Simulation summary

compound & space group & case & functional & remark & result \\
\hline
C12H4I4Te2S4 & P-1 & - & HSE06+D3(BJ) & doubtful & harmonic average of the effective mass of holes over crystal directions 0.797 m_e \\
Ruddlesden–Popper Ba3Hf2S7 & I4/mmm, no. 139 & sheared by +3.6% between the [110] and [001] axes & DFT (r2SCAN) & - & harmonic average of the effective mass of holes over crystal directions 0.813 m_e; strain energy per atom 2.891 meV/atom; shear stress τ 0.978 GPa \\
SrAl2SnO6 & P-3m1, no. 164 & - & r²SCAN+D3(BJ) & doubtful & harmonic average of the effective mass of holes over crystal directions 3.656 m_e \\
ordered Cd0.5Zn0.5PbO2 & Imm2, no. 44 & pressurized to 7.5 GPa & DFT (LDA) & doubtful & harmonic average of the effective mass of holes over crystal directions 0.548 m_e \\
MgSn2O3 & C2/m, no. 12 & -2% (001) biaxial strain & rev-vdW-DF2 & - & harmonic average of the effective mass of holes over crystal directions 1.022 m_e; strain energy per atom 6.675 meV/atom; average in-plane stress (tensile positive) -2.981 GPa \\
dipotassium pentaselenide (K2Se5) & C2/m, no. 12 & pressurized to 2 GPa & MGGAC & - & harmonic average of the effective mass of holes over crystal directions 0.470 m_e \\
Pb3Mg2S4Se & R3m, no. 160 & - & DFT-PBEsol & doubtful: the gap is so narrow that the bands may be inverted & harmonic average of the effective mass of holes over crystal directions 0.210 m_e \\
RbBrI6 & R-3m & on the lattice of KBrI6 & DFT (r2SCAN) & - & harmonic average of the effective mass of holes over crystal directions 1.778 m_e \\